DFT results

formula & case & method & Wiberg bond index (WBI) for In–O(ligand) & smallest Wiberg bond order among the In–OH2 bonds & maximum In–OH₂ Wiberg bond index \\
\hline
dication [In(H$_2$PO$_2$)(H$_2$O)$_5$]²⁺ in water & octahedral, singlet, ligand bound by 1 O; ligand, in any protonation state: hypophosphite & ωB97M-V/SMD//B3LYP-D4 with no outer waters & 0.45 & 0.30 & 0.34 \\